the gas-phase reaction Si(OtBu)4 + H2O → Si(OH)(OtBu)3 + tBuOH was studied in PBE0-D3(BJ) (remark: not checked against measurements; the barrier from the reactants' complex may be much higher), where its Δ‡H (one step, 298 K, from separated reactants) equals 122.2 kJ/mol and its activation entropy ΔS‡ at 298 K and 1 bar, elementary step, referenced to the isolated reactants equals -160 J/(mol K).
Within LAK on r²SCAN geometries, an O atom (bonded to 3 Ga; 3.26 Å from the defect) at an O vacancy (charge 0; the missing O was bonded to 2 Ga and 1 Zn; nearest metals Zn at 1.6 Å, Ga at 1.6 Å, Ga at 1.6 Å, Ga at 3.1 Å and Ga at 3.3 Å) in amorphous In-Ga-Zn oxide (In:Ga:Zn = 1:2:1) (remark: such values missed their lab check; a learned potential made the glass) is found to have a C_Q(¹⁷O) of 5.38 MHz.
An O atom (bonded to 3 In and 1 Ga at 1.91 to 2.23 Å) in amorphous InGaZnO4 (cooled at 3 K/ps) (defect-free, quenched sample 2) was studied in r2SCAN (remark: such values missed their lab check; a learned potential made the glass), where its C_Q(¹⁷O) equals -2.40 MHz and its η_Q equals 0.52.
Within PBEsol (partly with r²SCAN force constants) + T-matrix and Boltzmann transport, the Ca_Si defect in beta-Si3N4 (charge state -2, free-carrier scattering neglected, defect concentration 1 × 10²⁰ cm⁻³, directionally averaged) (remark: the same calculation in r2SCAN missed its lab check on dopants that give free carriers; the defect's scattering is probably a little low; this method makes the pure crystal's conductivity far too high) is found to have a phonon thermal conductivity at 300 K with defect-induced force-constant changes but no mass difference of 51.0 W m⁻¹ K⁻¹.
the gas-phase reaction P(OEt)3 → P(OEt)2 + OEt was studied in a collision-limit estimate on r²SCAN-D4//PBE0-D3(BJ) (remark: not checked against measurements), where its upper-bound log10 k(p→∞) at 200 °C, with k in s⁻¹ equals -18.5, its upper-bound log10 k(p→∞) at 300 °C, with k in s⁻¹ equals -11.6 and its upper-bound log10 k(p→∞) at 400 °C, with k in s⁻¹ equals -6.7.
the gas-phase ligand exchange Cu(Me-amd) + AlCl3 → CuCl + Al(Me-amd)Cl2 (Me-amd: N,N'-dimethylacetamidinate) was studied in ωB97X-D3(BJ), where its r(Cu–Cl) for the bond formed in the first product equals 2.08 Å, its Mayer bond order of the first product's new copper–chlorine bond equals 0.94, its Hirshfeld partial charge on the Cu atom of the first product equals 0.42 e, its r(Al–N) for the bond formed in the second product equals 1.90 Å, its MBO of the newly formed Al–N bond in product 2 equals 1.46 and its Al Hirshfeld charge (product 2) equals 0.46 e.
A Zn atom (bonded to 4 O at 1.89 to 2.01 Å) in amorphous Ga-Zn-O with Ga:Zn = 1:5 (non-defective cell, melt-quench realization 1) was studied in r²SCAN with semicore states (remark: such values missed their lab check; a learned potential made the glass), where its ⁶⁷Zn quadrupole coupling constant (C_Q) equals -15.2 MHz.
the gas-phase reaction B(OMe)3 + H2O → B(OH)(OMe)2 + MeOH was studied in PBE0-D3(BJ) (remark: not checked against measurements; the barrier from the reactants' complex may be much higher), where its Δ‡H (one step, 298 K, from separated reactants) equals 85.0 kJ/mol and its activation entropy ΔS‡ at 298 K and 1 bar, elementary step, referenced to the isolated reactants equals -145 J/(mol K).
An O atom (in C2H5O2; bonded to C, and to Si of the surface) of reacted acetic acid (turned into C2H5O2 (with H from the slab, on Si)) on Si0.5Ge0.5(100)-(2×1), with one H on each dimer atom (coverage 0.82 per nm²) was studied in r²SCAN ΔSCF on r²SCAN+rVV10 geometries (remark: not checked against measurements; one random arrangement of the alloy; other products may be lower), where its O 1s binding energy shift relative to O bonded to C in gas-phase AcOH equals -1.77 eV, its O 1s CLS in the initial-state approximation, relative to O bonded to C in isolated AcOH molecules equals 0.77 eV and its final-state component ΔE_final of the O 1s shift from O bonded to C in AcOH gas equals -2.54 eV.
Within DD-RSH-CAM, the Si_O defect in HfO2 in Pca21 (site 4a, local environment Hf: 3, O: 1, mean bond length at the site 2.21 Å) (remark: an unsure finite-size correction) is found to have a charge-state transition level (+6/+2) referenced to the VBM of 4.23 eV and a charge-state transition level (+6/+2) under the CBM of 2.87 eV.
Within ωB97M-V//ωB97X-D3(BJ), the gas-phase dissociation InMe2(CF3)⁺ → InMe2⁺ + CF3 (remark: not checked against measurements) is found to have a dissociation energy at 0 K of 0.18 eV.
Within r²SCAN+rVV10, one Ne atom in glassy phosphosilicate network of composition Si32P4O74 with 0.125 P atoms per Si (at the top of the barrier for crossing a ring of 6 Si and 6 O at one periodic cell's bottleneck, centred 2.25 Å from the nearest atom of the undisturbed structure, closest gas–glass contact Ne–O 2.46 Å) (remark: the glass is a bond-switching model; the top is approximate, as no saddle converged) is found to have an ω_harm of the guest (highest mode, fixed host) of 260 1/cm and a guest harm. vib. freq. (2nd highest, glass fixed) of 240 1/cm.
The Fe_i defect in low quartz (SiO2) (charge +2, spin 2, about C1 symmetry, nucleus: Fe with 5 O at 2.00 to 2.31 Å, part of the defect and with the most spin) was studied in HSE06, where its local spin population from Voronoi analysis equals 3.742 electrons, its site-projected net spin of s character (PAW sphere) equals 0.026 electrons, its N_p↑ − N_p↓ in the atom's PAW sphere equals 0.016 electrons and its d-orbital spin population in the atom's PAW sphere equals 3.646 electrons.
Within r²SCAN+rVV10//rev-vdW-DF2, CHCHCC adspecies on the Al termination of Al3Ta(110) (remark: the same calculation in rev-vdW-DF2 missed its lab check) is found to have an energy of formation from CH4(g) and H2(g) of 6.16 eV.
the fourth intermediate in the aqueous cleavage of the Si-O bond of Si(NHSiH3)2(OH)-OSiH3 (a cluster model of silicon oxynitride) by acid hydrolysis with H3O⁺ (3 further explicit waters, etchant at 1 mol/L, associative path; at this point: adduct) was studied in ωB97M-V/SMD//B3LYP-D4, where its WBI of the Si–O bond to the leaving group equals 0.40, its IAO-derived charge of the silicon center equals 1.78 e and its net atomic charge of the leaving O from IAO population analysis equals -0.83 e.
Within ωB97M-V//ωB97X-D3(BJ), gaseous C6H17O3Si3 (SMILES [CH2][Si]1(C)O[Si](C)(C)O[Si](C)(C)O1) (remark: not checked against measurements) is found to have an AIE (cation rearranges) of 6.03 eV.
Within HSE06-D3//r²SCAN+rVV10, TaCl5 on fluorinated wurtzite ZnO(10-10), surface F density 11.9 × 10¹⁴ cm⁻² (coverage 0.75 per nm², reacted: split into TaCl4 (on F, O and Zn) and Cl (on Zn), 1 Ta-Cl bond opened) (remark: not checked against measurements; the surface is metastable, as it has a lower form; other products may be lower) is found to have an energy change on reactive adsorption of the gas-phase molecule (negative if exothermic) of -2.50 eV.
Within r²SCAN+rVV10, wurtzite Al0.75Sc0.25N with P on 4.17% of the anion sites (stress-free, one quasi-random Al36Sc12P2N46 cell, single domain) (remark: this method missed its lab check) is found to have a 33 component of the piezoelectric strain tensor d of 11.7 pm/V, a 31 component of the piezoelectric strain tensor d of -4.3 pm/V, a 15 component of the piezoelectric strain tensor d of -2.5 pm/V and a d33,f (clamped film, along c) of 7.70 pm/V.
Within harmonic transition-state theory on r²SCAN+rVV10//rev-vdW-DF2, the dissociation step *Rh(C2H4)Cl2 → *RhCl2 + *C2H4 on the (110) facet of RhAl terminated by both Al and Rh (remark: the same calculation in rev-vdW-DF2 missed its lab check on barriers; DFT didn't follow the whole path) is found to have a base-10 logarithm of the forward reaction rate constant in s⁻¹ at 200 °C of 7.6, a base-10 logarithm of the forward reaction rate constant in s⁻¹ at 300 °C of 8.6, a base-10 logarithm of the forward reaction rate constant in s⁻¹ at 400 °C of 9.3 and a log10(k_rev/s⁻¹) at 300 °C, per site at unit coverages of 5.1.
the reaction AlI2⁺(g) → AlI(g) + I⁺(g) was studied in ωB97M-V//ωB97X-D3(BJ) (remark: not checked against measurements), where its dissociation energy at 0 K equals 4.62 eV.
SrTiO3 (perovskite) ((111) film at +2% biaxial strain, space group Cc, pseudocubic axes a ≤ b ≤ c, single domain at 0 K and fixed strain) was studied in PBEsol (remark: the same calculation in r2SCAN+rVV10 missed its lab check; functionals disagree over twofold along one direction; functionals give different space groups; the cell is polar, so this may be a frozen ferroelectric's response; omits the quantum motion that keeps real SrTiO3 non-polar), where its lowest principal static dielectric constant equals 74.5, its second-largest eigenvalue of the total (electronic + ionic) dielectric tensor equals 94.9 and its maximum principal static relative permittivity equals 232.
a regular Si-O bond near the interface of SiO2 on the polar faces of 4H-SiC (0.1 Å into the amorphous SiO2 from interface 1, the Si face, (0001), of 4H-SiC against SiO2, total charge 0, reaction: Si-O + H2 → Si-H + H-O) was studied in RPBE + transition-state theory with a kT/h prefactor (remark: one path at one site in one model; not checked against measurements), where its log10 k_r (s⁻¹, ZPE-corrected, T = 125 °C) equals 5.1 and its log10 k_r (s⁻¹, ZPE-corrected, T = 400 °C) equals 8.6.
Sc(CH3)Cp2 adsorbed on Al/Sc-terminated Al3Sc(111) was studied in RPBE//rev-vdW-DF2 (remark: the same calculation in rev-vdW-DF2 missed its lab check; some starts fell apart, so it may be short-lived), where its formation energy E_f with respect to solid scandium and gaseous CH4 and H2 equals 11.83 eV.
Within HSE06 on r²SCAN geometries, an In atom (neighbours O at 1.99, 2.02, 2.10 and 2.10 Å; nearest metal Zn at 3.17 Å; 3.18 Å from the defect) at interstitial H (charge 0; as H on metal; nearest metals Zn at 1.7 Å, Zn at 2.8 Å, Ga at 2.9 Å, In at 3.2 Å and In at 3.3 Å) in amorphous mixed oxide of indium, gallium and zinc in the atomic proportions 2:1:2 (remark: a learned potential made the glass; the structure isn't a minimum in HSE06; this method's Ga and In couplings were 30 to 70% too small in two measured radicals; the isotropic part lacks core polarization; this form is never the stable one in HSE06) is found to have an A_iso(¹¹⁵In) of -20.4 MHz, a principal ¹¹⁵In hyperfine coupling constant of least magnitude of -19.7 MHz, an intermediate-magnitude principal value of the ¹¹⁵In hyperfine tensor of -20.2 MHz and a principal ¹¹⁵In hyperfine coupling constant of greatest magnitude of -21.2 MHz.
A Cl atom (in Cl4Mo; bonded to Mo; one of 4 alike) of the adsorbed product of the step O-H* + MoCl5 → O-MoCl4* + HCl on hydroxylated α-Al2O3(0001) termination with 15.3 μ-OH/nm² (surface concentration Γ = 0.73 nm⁻²) was studied in HSE06 ΔSCF on r²SCAN+rVV10 geometries (remark: its lab check passed, but had no case like this; the product may have lower forms), where its Cl 2p3/2 core-level binding energy (CLBE, from the surface's pre-adsorption vacuum level, aligned to one measured peak) equals 202.77 eV.
Within RPBE-D3//r²SCAN+rVV10, MoF6 adsorbed on an amorphous Si2N2O surface terminated with 1.7 NH2, 3.4 OH and 3.4 NH groups per nm² (0.85 intact molecules per nm²) (remark: not checked against measurements; one small patch, and a learned potential made the glass; the surface is metastable, as it has a lower form) is found to have an adsorption energy E_ads (negative = exothermic) of -0.29 eV.
Within ωB97M-V//ωB97X-D3(BJ), the gas-phase dissociation ZnCpEt⁻ (rearranged) → ZnEt⁻ + Cp (remark: not checked against measurements; the ion is at best metastable) is found to have a dissociation energy at 0 K of 2.07 eV.
the gas-phase dissociation CH2C≡CH → C2H + CH2 (parent molecule: propargyl radical) was studied in PBE0-D3(BJ)//ωB97X-D3(BJ) (remark: not checked against measurements), where its ΔE_diss(0 K) equals 6.44 eV.
Within CCSD(T)//ωB97X-D3(BJ), the ligand-exchange pathway from MoOCl4 + Si2H6 to MoH(O)Cl3 + SiH3SiH2Cl in the gas phase (remark: not checked against measurements) is found to have a H(products) − H(reactants) at 298 K of -35.1 kJ/mol.
the reactant complex of the gas-phase oxidative addition MoCp(CO)(NO) + SiH2Cl2 → Mo(SiH2Cl)CpCl(CO)(NO) (spin multiplicity 1) was studied in PBE0-D3(BJ)//ωB97X-D3(BJ) (ωB97X-V for some structures) (remark: not checked against measurements), where its enthalpy at 298 K with respect to the infinitely separated reactants equals -183.5 kJ/mol.
Within optB88-vdW//rev-vdW-DF2, the reaction Mo(N(CH3)2)4(g) + 8 HCOOH(g) → Mo(s) + 16 CO(g) + 20 H2(g) + 2 N2(g) (remark: this method missed its lab check, putting depositions too far uphill) is found to have an electronic contribution to the reaction energy of 21.12 eV, a Gibbs reaction energy at 200 °C, all gases at 1 bar each of -2.46 eV, a Gibbs reaction energy at 300 °C, all gases at 1 bar each of -6.35 eV and a Gibbs reaction energy at 400 °C, all gases at 1 bar each of -10.27 eV.
the reaction AlCl3* → AlCl2* + Cl* on Al/Ni-terminated NiAl(110) precovered with 7.5 Cl per nm² (0.94 nm² surface supercell) was studied in RPBE//rev-vdW-DF2 (remark: the barrier may be too high, as the path starts above the reactants' lowest state; the saddle has no imaginary mode on a rigid slab; any barrier to entering the layer is left out), where its saddle-point energy with respect to the gaseous reactant equals 2.13 eV.